First-principles data

According to r²SCAN+U, CaLaFe₂O₆ (Pmn2₁, #31) has a ⟨V_Bader⟩(Ca) of 11.6 Å3, a ⟨V_Bader⟩(La) of 17.0 Å3, a ⟨V_Bader⟩(Fe) of 7.0 Å3 and a ⟨V_Bader⟩(O) of 12.1 Å3.
At the r²SCAN+U level, Li₄MnCr₃(PO₄)₄ (Pm, #6) shows a ⟨V_Bader⟩(Li) of 3.2 Å3, a ⟨V_Bader⟩(Mn) of 10.5 Å3, a ⟨V_Bader⟩(Cr) of 10.8 Å3, a ⟨V_Bader⟩(P) of 2.8 Å3 and a ⟨V_Bader⟩(O) of 14.5 Å3.
According to r2SCAN, Sc₄SbS₃ (P6₃/mmc, #194) has a ⟨V_Bader⟩(Sc) of 11.1 Å3, a ⟨V_Bader⟩(Sb) of 34.1 Å3 and a ⟨V_Bader⟩(S) of 25.4 Å3.
According to r2SCAN, RbCaIrH₆ (F4̄3m, #216) has a ⟨V_Bader⟩(Rb) of 22.4 Å3, a ⟨V_Bader⟩(Ca) of 15.5 Å3, a ⟨V_Bader⟩(Ir) of 19.7 Å3 and a ⟨V_Bader⟩(H) of 9.7 Å3.